Y2Ir2Ga [C2/c] by r2SCAN meta-GGA → states at the Fermi level per eV per atom of its element (Y 4d) 0.59, states at the Fermi level per eV per atom of its element (Ir 5d) 0.54, states at the Fermi level per eV per atom of its element (Ga 4s) 0.059, states at the Fermi level per eV per atom of its element (Ga 4p) 0.49
AuSc2Zn16 [R3m] by r2SCAN meta-GGA → states at the Fermi level per eV per atom of its element (Sc 3d) 1.02, states at the Fermi level per eV per atom of its element (Au 5d) 0.052, states at the Fermi level per eV per atom of its element (Zn 3d) 0.006
As3Ca3Pt2 [Cmcm] by r2SCAN meta-GGA → states at the Fermi level per eV per atom of its element (Ca 3d) 0.13, states at the Fermi level per eV per atom of its element (Pt 5d) 0.24, states at the Fermi level per eV per atom of its element (As 4s) 0.008, states at the Fermi level per eV per atom of its element (As 4p) 0.30
In9Sc2Sr3 [Immm] by r2SCAN meta-GGA → states at the Fermi level per eV per atom of its element (Sr 4d) 0.36, states at the Fermi level per eV per atom of its element (Sc 3d) 1.01, states at the Fermi level per eV per atom of its element (In 5s) 0.043, states at the Fermi level per eV per atom of its element (In 5p) 0.29
Co2Pt [Pnma] by r2SCAN meta-GGA → states at the Fermi level per eV per atom of its element (Co 3d) 0.83, states at the Fermi level per eV per atom of its element (Pt 5d) 0.33
Ag5Au4Pd [P4/mmm] by r2SCAN meta-GGA → states at the Fermi level per eV per atom of its element (Pd 4d) 0.48, states at the Fermi level per eV per atom of its element (Ag 4d) 0.047, states at the Fermi level per eV per atom of its element (Au 5d) 0.071
PSc8Se3Te3 [R-3m] by r2SCAN meta-GGA → states at the Fermi level per eV per atom of its element (Sc 3d) 0.70, states at the Fermi level per eV per atom of its element (P 3p) 0.017, states at the Fermi level per eV per atom of its element (Te 5s) 0.003, states at the Fermi level per eV per atom of its element (Te 5p) 0.055, states at the Fermi level per eV per atom of its element (Se 4p) 0.035
TaNbFe [Ima2] by r2SCAN meta-GGA → states at the Fermi level per eV per atom of its element (Ta 5d) 0.72, states at the Fermi level per eV per atom of its element (Nb 4d) 0.78, states at the Fermi level per eV per atom of its element (Fe 3d) 0.58
ScCo2RuB [P4/mmm] by r2SCAN meta-GGA → states at the Fermi level per eV per atom of its element (Sc 3d) 0.097, states at the Fermi level per eV per atom of its element (Co 3d) 0.62, states at the Fermi level per eV per atom of its element (Ru 4d) 0.38, states at the Fermi level per eV per atom of its element (B 2p) 0.066
GeHfZn2 [P4/mmm] by r2SCAN meta-GGA → states at the Fermi level per eV per atom of its element (Hf 5d) 0.65, states at the Fermi level per eV per atom of its element (Zn 3d) 0.012, states at the Fermi level per eV per atom of its element (Ge 4s) 0.057, states at the Fermi level per eV per atom of its element (Ge 4p) 0.22
MgHfB4 [P6/mmm] by r2SCAN meta-GGA → states at the Fermi level per eV per atom of its element (Hf 5d) 0.27, states at the Fermi level per eV per atom of its element (B 2p) 0.082
CuF9K3Na2 [P2_1/m] by r2SCAN meta-GGA → states at the Fermi level per eV per atom of its element (Cu 3d) 0.31, states at the Fermi level per eV per atom of its element (F 2p) 0.68
Au6GaSiSr2 [R-3m] by r2SCAN meta-GGA → states at the Fermi level per eV per atom of its element (Sr 4d) 0.41, states at the Fermi level per eV per atom of its element (Au 5d) 0.061, states at the Fermi level per eV per atom of its element (Ga 4s) 0.069, states at the Fermi level per eV per atom of its element (Ga 4p) 0.29, states at the Fermi level per eV per atom of its element (Si 3p) 0.30
CaInNi2 [Pmma] by r2SCAN meta-GGA → states at the Fermi level per eV per atom of its element (Ca 3d) 0.26, states at the Fermi level per eV per atom of its element (Ni 3d) 0.85, states at the Fermi level per eV per atom of its element (In 5s) 0.058, states at the Fermi level per eV per atom of its element (In 5p) 0.45
RuRhIn2 [Fm-3m] by r2SCAN meta-GGA → states at the Fermi level per eV per atom of its element (Ru 4d) 0.67, states at the Fermi level per eV per atom of its element (Rh 4d) 0.32, states at the Fermi level per eV per atom of its element (In 5s) 0.007, states at the Fermi level per eV per atom of its element (In 5p) 0.098
AlMg [Cmcm] by r2SCAN meta-GGA → states at the Fermi level per eV per atom of its element (Al 3p) 0.43
Bi2CuTi8 [C2/m] by r2SCAN meta-GGA → states at the Fermi level per eV per atom of its element (Ti 3d) 0.82, states at the Fermi level per eV per atom of its element (Cu 3d) 0.052, states at the Fermi level per eV per atom of its element (Bi 6s) 0.008, states at the Fermi level per eV per atom of its element (Bi 6p) 0.079
B2Fe8YZr [P6/mmm] by r2SCAN meta-GGA → states at the Fermi level per eV per atom of its element (Y 4d) 0.26, states at the Fermi level per eV per atom of its element (Zr 4d) 0.75, states at the Fermi level per eV per atom of its element (Fe 3d) 0.49, states at the Fermi level per eV per atom of its element (B 2p) 0.22
La2Pd6P3 [P-62m] by r2SCAN meta-GGA → states at the Fermi level per eV per atom of its element (La 5d) 0.36, states at the Fermi level per eV per atom of its element (La 4f) 0.049, states at the Fermi level per eV per atom of its element (Pd 4d) 0.26, states at the Fermi level per eV per atom of its element (P 3p) 0.37
Sc4SiSe2S [P2/m] by r2SCAN meta-GGA → states at the Fermi level per eV per atom of its element (Sc 3d) 0.65, states at the Fermi level per eV per atom of its element (Si 3p) 0.087, states at the Fermi level per eV per atom of its element (Se 4p) 0.067, states at the Fermi level per eV per atom of its element (S 3p) 0.041
Cs2Ce2PuSe6 [C2/m] by r2SCAN+rVV10 → states at the Fermi level per eV per atom of its element (Ce 5d) 0.030, states at the Fermi level per eV per atom of its element (Ce 4f) 4.68, states at the Fermi level per eV per atom of its element (Pu 6d) 0.008, states at the Fermi level per eV per atom of its element (Pu 5f) 3.80, states at the Fermi level per eV per atom of its element (Se 4p) 0.036
ScRhAs [P-62m] by r2SCAN meta-GGA → states at the Fermi level per eV per atom of its element (Sc 3d) 0.72, states at the Fermi level per eV per atom of its element (Rh 4d) 0.85, states at the Fermi level per eV per atom of its element (As 4s) 0.034, states at the Fermi level per eV per atom of its element (As 4p) 0.28
ORhSbY [P4/nmm] by r2SCAN meta-GGA → states at the Fermi level per eV per atom of its element (Y 4d) 0.19, states at the Fermi level per eV per atom of its element (Rh 4d) 0.87, states at the Fermi level per eV per atom of its element (Sb 5s) 0.005, states at the Fermi level per eV per atom of its element (Sb 5p) 0.50, states at the Fermi level per eV per atom of its element (O 2p) 0.049
Ca2Ir3Zn [R-3m] by r2SCAN meta-GGA → states at the Fermi level per eV per atom of its element (Ca 3d) 0.18, states at the Fermi level per eV per atom of its element (Ir 5d) 0.98, states at the Fermi level per eV per atom of its element (Zn 3d) 0.024